First-principles data

According to r²SCAN, Lu7Pt16Cu8Be (I4/mmm) has a density ρ of 16.15 g/cc, an energy relative to competing phases of 39 meV atom⁻¹, an energy of cohesion of 5.74 eV/atom and a DOS(EF) of 0.12 per eV per atom. At the r²SCAN level, Nb3Ni8Pd (I4/mmm) shows a density ρ of 9.50 g/cc, an energy relative to competing phases of 39 meV atom⁻¹, an energy of cohesion of 5.31 eV/atom and a DOS(EF) of 0.40 per eV per atom. At the r²SCAN level, Rb3CuF6 (P21/c) shows a density ρ of 4.02 g/cc, an energy relative to competing phases of -19 meV atom⁻¹ and an energy of cohesion of 3.69 eV/atom. According to r²SCAN, Y4GeS4 (C2/m) has a density ρ of 4.06 g/cc, an energy relative to competing phases of 13 meV atom⁻¹, an energy of cohesion of 5.68 eV/atom and a DOS(EF) of 0.05 per eV per atom. At the r²SCAN level, W3Ge (P4/nmm) shows a density ρ of 16.70 g/cc, an energy relative to competing phases of 54 meV atom⁻¹, an energy of cohesion of 6.90 eV/atom and a DOS(EF) of 0.20 per eV per atom. In experiments on SrRuO3 (Pnma), the density is 6518 kg/m³, or 6.518 g/cm³ (orthorhombic perovskite). At the r²SCAN level, SrRuO3 (Pnma) shows a density ρ of 6.28 g/cc, an energy relative to competing phases of 28 meV atom⁻¹ and an energy of cohesion of 5.35 eV/atom. At the r2SCAN+U level, CuMnVO4 (P-1) shows a density ρ of 3.65 g/cc. At the r2SCAN+rVV10 level, SnBi (R3m) shows a density ρ of 7.39 g/cc, an energy relative to competing phases of 60 meV atom⁻¹, an energy of cohesion of 2.95 eV/atom and a DOS(EF) of 0.07 per eV per atom. At the r²SCAN level, HgHf2S4 (P-3m1) shows a density ρ of 6.43 g/cc, an energy relative to competing phases of 20 meV atom⁻¹ and an energy of cohesion of 5.10 eV/atom. At the r²SCAN level, Ni2PtIrO8 (Cmmm) shows a density ρ of 8.60 g/cc, an energy relative to competing phases of 22 meV atom⁻¹, an energy of cohesion of 4.58 eV/atom and a DOS(EF) of 0.22 per eV per atom. According to r²SCAN, Ba3Sc4O9 (R-3) has a density ρ of 5.30 g/cc, an energy relative to competing phases of -15 meV atom⁻¹ and an energy of cohesion of 6.51 eV/atom. At the r²SCAN level, CuScTi2S6 (Cm) shows a density ρ of 3.38 g/cc, an energy relative to competing phases of 36 meV atom⁻¹ and an energy of cohesion of 4.98 eV/atom.